DFT (PBEsol) predicts that ZnIn₂SiO₆ (space group P4/mmm) (remark: without LO-TO splitting) has a highest-frequency Γ mode without LO–TO splitting of 845 cm-1.
DFT (PBE) predicts that triclinic CaGe₂O₅ has an orientationally averaged effective hole mass (harmonic average) of 2.696 m₀.
SevenNet-l3i5 (machine-learned potential) gives Ta₂NbSi₆ (space group C222) (biaxial ε_∥ = -2%, (001) plane) a mean atomic volume of 14.3 Å^3/atom.
PET-OMAD-S (machine-learned potential) predicts that Ag₆GaSb (space group Pmm2) has a mean atomic volume of 17.5 Å^3/atom.
rigid-ion Morse (force field) gives ordered Mg₀.₅Zn₀.₅O (space group Pmn2₁) (-0.8% [001] uniaxial strain) (remark: without LO-TO splitting) a highest-frequency Γ mode without LO–TO splitting of 692 cm-1.
DFT (PBE) predicts that Fe₃Al (space group Fm-3m) (in the unit cell of Fe₃Ga) has an average nearest-neighbor distance ⟨d_NN⟩ of 2.493 Å and a mean bond length between the Al site and its 8 nearest neighbours of 2.493 Å.
optB88-vdW predicts that WMoSe₂Te₂ (space group P3m1) ([11-20], [0001] shear strain component = +2.25%) has a computed lowest direct bandgap of 0.993 eV.
DFT (PBEsol) gives Cd₄HfSnO₈ (space group P2/m) (remark: doubtful: it includes the strain energy of another functional's geometry) an E_f of -1.74 eV/atom.